compound & symmetry & system & method & remark & result \\
\hline
trigonal VHfCl$_6$ & P-31c & - & r2SCAN+U+rVV10 shifted to the HSE06 gap & - & static index of refraction (electronic only) 1.91; high-frequency dielectric constant 3.64; refractive index n (λ = 589 nm) 1.96; optical birefringence (λ → ∞) 0.059; birefringence value (Δn) at λ = 589 nm 0.080; Abbe value 21 \\
C15 Ir$_2$Sc & - & - & r²SCAN & - & interband part of Im ε(ω) at a photon energy of 0.5 eV 79; interband part of Im ε(ω) at a photon energy of 0.75 eV 81; interband part of Im ε(ω) at a photon energy of 1 eV 66; interband part of Im ε(ω) at a photon energy of 1.25 eV 49; interband part of Im ε(ω) at a photon energy of 1.5 eV 41; interband part of Im ε(ω) at a photon energy of 2 eV 54 \\
orthorhombic Ir$_3$Mo$_2$B$_5$ & Imm2 & - & r²SCAN & metallic, and in good metals electrons carry most of the heat & B/G 1.64; compressional wave velocity 6.62 km s⁻¹; transverse elastic wave velocity v$_t$ 3.84 km s⁻¹; average sound velocity 4.26 km s⁻¹; θ$_D$ 577 K; minimal lattice thermal conductivity (k$_{min}$) 1.6 W m⁻¹ K⁻¹ \\
tetragonal Ga$_2$Ru$_3$Mo & P4/mmm & - & r²SCAN & - & interband part of Im ε(ω) at a photon energy of 3 eV 22; interband part of Im ε(ω) at a photon energy of 5 eV 10 \\
Rb2ZnSnTe4 & I-42m & - & r2SCAN+rVV10 & - & energy above the ground-state hull 0.0 meV atom⁻¹; cohesive energy E$_c$ 2.88 eV per atom; density 5.19 g/cm3; heat of formation with spin-orbit effects included -0.776 eV per atom \\
TiRhCu & C2/c & - & r²SCAN & - & ħω_p (intraband, unscreened) 3.18 eV; smallest principal value of unscreened ħω_p 2.75 eV; lowest plasmon energy 12.28 eV; fraction of incident sunlight absorbed by an opaque specimen 45 %; T$_{lum}$ (film thickness 10 nm) 15 %; width of the energy range where the principal components of Re ε differ in sign 0.00 eV \\
AgBiPdF6 & P42nm & - & r²SCAN & - & energy separation to the next valence band of the same spin 0.00 eV \\
tetragonal Bi$_2$La$_4$O & I4/mmm & - & r2SCAN+rVV10 & - & interband part of Im ε(ω) at a photon energy of 3 eV 9.0; interband part of Im ε(ω) at a photon energy of 5 eV 9.1 \\
orthorhombic AlIn$_2$Pd$_5$ & Pbam & - & r²SCAN & - & maximum ρλ over the transport axes 20.4 ×10⁻¹⁶ Ω m² \\
trigonal InLiSiF$_6$ & P312 & - & r²SCAN & - & mean Li Bader volume 2.9 Å^3; mean In Bader volume 31.9 Å^3; mean Si Bader volume 2.3 Å^3; mean F Bader volume 14.9 Å^3 \\
AgNiTc2O8 & C2/m & - & r2SCAN+U & - & Ag-4d N(E$_F$) per eV per Ag atom 0.042; Ni-3d N(E$_F$) per eV per Ni atom 0.39; Tc-4d N(E$_F$) per eV per Tc atom 0.96; O-2p N(E$_F$) per eV per O atom 0.21 \\
cubic AlOsFeTa & F-43m & 189Os nuclear gamma resonance (NGR) spectrum & r²SCAN & - & Os isomer shift relative to a ¹⁸⁹Ir source -0.59 mm/s; quadrupole coupling eQV_zz at the Os site 0.00 mm/s \\
monoclinic C$_{24}$H$_{30}$CdN$_4$O$_{10}$S$_2$ & C2 & - & r2SCAN+rVV10 & - & 44 component of the elastic stiffness tensor in Voigt notation 5.9 GPa; 55 component of the elastic stiffness tensor in Voigt notation 9.2 GPa; 66 component of the elastic stiffness tensor in Voigt notation 6.5 GPa; 15 component of the elastic stiffness tensor in Voigt notation -7.7 GPa; 25 component of the elastic stiffness tensor in Voigt notation 0.5 GPa; 35 component of the elastic stiffness tensor in Voigt notation -1.4 GPa \\
Zn4B2S6O25 & P-3 & - & r²SCAN & - & mean Bader charge on zinc atoms 1.51 e; mean Bader charge on boron atoms 2.47 e; mean Bader charge on sulfur atoms 4.12 e; mean Bader charge on oxygen atoms -1.43 e \\
tetragonal Pd$_5$Ni$_2$ & I4/mmm & - & r²SCAN & - & net spin moment 0.46 Bohr magnetons per atom \\
Ba2PmPaS6 & P21/c & - & r2SCAN+rVV10 & - & 3p orbital population per S atom (occupied states) 4.8; occupied S 3p band center relative to the valence band maximum -1.31 eV \\
hexagonal Au$_3$Ir$_2$Hf$_3$ & P-62m & - & r²SCAN & - & 5d orbital population per Hf atom (occupied states) 3.0; Hf 5d-band center vs. E$_F$ (occupied states) -3.22 eV; 5d orbital population per Ir atom (occupied states) 8.0; Ir 5d-band center vs. E$_F$ (occupied states) -3.33 eV; 5d orbital population per Au atom (occupied states) 9.6; Au 5d-band center vs. E$_F$ (occupied states) -5.01 eV \\
IrF4 & P212121 & - & r²SCAN & - & bulk modulus B 44 GPa \\
Sr2CaNbO6 & P21/c & - & r²SCAN & - & electric field gradient (EFG) V$_{zz}$ at strontium nuclei -3.93 ×10²¹ V/m²; η of the EFG at Sr 0.20; magnitude of the Sr quadrupole coupling constant 29.0 MHz; max. NQR freq. (Sr) 4.82 MHz; electric field gradient (EFG) V$_{zz}$ at calcium nuclei -1.24 ×10²¹ V/m²; η of the EFG at Ca 0.66 \\
ScHfGa6 & P4/mmm & - & r²SCAN & - & bulk modulus B 94 GPa \\
Nd2Ir3Ge5 & Ibam & - & r²SCAN & - & L* value 71; CIE a* 1; b* (CIELAB color) 0.00; CIELAB chroma C* 1 \\
HoFe2B2 & I4/mmm & - & r²SCAN & - & 11 component of the elastic stiffness tensor in Voigt notation 285 GPa; 12 component of the elastic stiffness tensor in Voigt notation 207 GPa; 13 component of the elastic stiffness tensor in Voigt notation 89.2 GPa; 33 component of the elastic stiffness tensor in Voigt notation 146 GPa; 44 component of the elastic stiffness tensor in Voigt notation 135 GPa; 66 component of the elastic stiffness tensor in Voigt notation 187 GPa \\
hexagonal Al$_3$Ta$_2$Hf$_2$ & P6/mmm & - & r²SCAN & - & electric field gradient (EFG) V$_{zz}$ at hafnium nuclei 11.4 ×10²¹ V/m²; η of the EFG at Hf 0.00; magnitude of the Hf quadrupole coupling constant 926 MHz; max. NQR freq. (Hf) 198 MHz; electric field gradient (EFG) V$_{zz}$ at tantalum nuclei 0.83 ×10²¹ V/m²; η of the EFG at Ta 0.00 \\
cubic VLi$_4$F$_7$ & F-43m & - & HSE & - & maximum absolute local magnetic moment on V (atomic-sphere integration) 1.57 μ_B \\